Calculated properties

crystal, symmetry, theory, result
ordered W0.5Mo0.5Pt2, No. 123, OFR2, mean density of states in a window of roughly ±0.2 eV centred on EF 0.697 states/eV per atom
LaCoNiB2, No. 119, DFT-r2SCAN, "mean density of states in a window of roughly ±0.2 eV centred on EF 0.404 states/eV per atom; ħω_p (directional average) 3.943 eV; ωp (basal plane) 3.428 eV; ħω_p,c 4.810 eV; directionally averaged resistivity–mean free path product 15.04 10⁻¹⁶ Ω m²; basal-plane resistivity scaling figure of merit (ρ0λ) 19.07 10⁻¹⁶ Ω m²"
MoIr, No. 65, DFT-HSE06, mean density of states in a window of roughly ±0.2 eV centred on EF 0.611 states/eV per atom; mean Fermi velocity ⟨vF⟩ 4.619 10⁵ m/s
CaAu5, No. 191, PBEsol+SOC, mean density of states in a window of roughly ±0.2 eV centred on EF 0.327 states/eV per atom